DFT results

crystal; system; theory; remark; result
non-crystalline HfF4; reaction Hf(NMe2)* + 3 F* → Hf vacancy + HfF3(NMe2)(g) at a top Hf atom (originally bonded to 6 F), 1.39 nm² cell; RPBE//r²SCAN+rVV10; "not checked against measurements; one site of one small amorphous model"; energy required for desorption of the etch product 0.69 eV
amorphous HfO2 film surface with an areal OH density of 6.7/nm²; "reaction [CH3S]* + HfCp(NMe2)3 → NMe2* + [CH3S]Hf(C5H5)(NMe2)2 (HfCp(NMe2)3 = (cyclopentadienyl)tris(dimethylamido)hafnium) at a full inhibitor layer of methanethiol (bound by MeSH + OH* → CH3S* + H2O; 3.3 per nm²), 1.19 nm² cell, gas at 10 Pa"; transition-state theory on HSE06-D3(BJ)//r²SCAN+rVV10; "not checked against measurements; from a constrained structure, not a true saddle; one patch of a glass that a learned potential made; the true top may be higher; with estimated vibrations"; "log10(r_net / s⁻¹) per site at 150 °C, competing reactions neglected -2.0; log10(r_net / s⁻¹) per site at 250 °C, competing reactions neglected -3.0; log10(r_net / s⁻¹) per site at 350 °C, competing reactions neglected -3.7"
Ge(100)-(2×1), with one H on each dimer atom; "band of the torsion of CH3 bonded to N (mixed with the skeletal bend at Hf bonded to Ge and three N; 3 modes per cell) at the reacting site after the step Ge-H* + Hf(NMe2)4 → Ge-Hf(NMe2)3* + HNMe2, 1.3 nm² cell"; r²SCAN+rVV10; "not checked against measurements; this method's intensities are noisy on Si and Ge, and weak ones by twofold or more; the product may have lower forms"; IR band intensity per simulation cell (electric field along the surface normal) 16 km/mol
O vacancy occupied by two H in amorphous In-Ga-Zn oxide with In:Ga:Zn = 1:3:2; Fermi level at the conduction band minimum, against ½O2 and ½H2; r²SCAN; "a learned potential made the glass; not checked against measurements"; "σ(E_f) over sites, q = +2 0.47 eV; σ(E_f) over sites, q = 0 0.27 eV"
clean Mo(110); "reaction HfCl4 → HfCl3* + Cl* at a full inhibitor layer of (dimethylamino)trimethylsilane (bound by SiMe3(NMe2) → SiC5H14N* + ½ H2; 2.0 per nm²), 1.54 nm² cell"; r²SCAN+rVV10; "other bonds change too; the inhibitors move aside, over an unknown barrier"; "atoms-in-molecules (AIM) charge of the reacting Hf atom at the transition state 1.68 e; atoms-in-molecules (AIM) charge of the reacting Cl atom at the transition state -0.69 e"
perovskite-phase CaTiO3; (111) film at +2% biaxial strain, space group Pc; r²SCAN+rVV10; not checked against measurements; "energy of the strained cell relative to the stress-free cell 39.0 meV per formula unit; mean in-plane stress σ∥ (tension positive) 5.6 GPa"
K adatom on a free-standing 1H-NbS2 monolayer containing a single top-layer S vacancy; -; rev-vdW-DF2; "the same calculation in r2SCAN+rVV10 missed its lab check; a site away from the opening is lower"; "E_ads at the most favorable site, referenced to the isolated atom, positive for binding 3.23 eV; formation energy at the most stable site, referenced to bulk K -2.40 eV; most favourable site energy, adatom on the perfect sheet taken as zero 0.34 eV"
reaction step from Al(CH3)2* and WCl5* to Al(CH3)2Cl* and WCl4* on the W(110) facet; -; RPBE//rev-vdW-DF2; "close to its periodic image, so may depend on the cell's size; only an estimate, as no saddle converged; further bonds break past the saddle"; reaction barrier referenced to the separately adsorbed reactants 0.31 eV